DFT results

initially bare MgO(100), after adsorbing 8.5 HBr per nm², removal of one surface atom as H2O(g), 1.41 nm² cell | rev-vdW-DF2//r2SCAN+rVV10 (remark: not checked against measurements; a rebuilt layer, which a real surface needn't reach; an upper bound) | energy required for removal at the least strongly held site found, any ligands being taken from the surface 2.60 eV
bimolecular gas-phase exchange PtF6 + TiCl4 → PtClF5 + TiCl3F | transition-state theory with Eckart tunneling on r2SCAN-D4//ωB97X-D3(BJ) (remark: not checked against measurements; in ωB97M-V at 300 °C it's limited by collisions, so only an upper bound; overstated, as the saddle lies below the reactants; the pair may be trapped as a complex; strong spin-orbit coupling is left out) | log10 k at 100 °C (high-pressure limit, k in cm³ molecule⁻¹ s⁻¹) -14.1 | log10 k at 200 °C (high-pressure limit, k in cm³ molecule⁻¹ s⁻¹) -14.0 | log10 k at 300 °C (high-pressure limit, k in cm³ molecule⁻¹ s⁻¹) -13.9 | log10 k at 400 °C (high-pressure limit, k in cm³ molecule⁻¹ s⁻¹) -13.9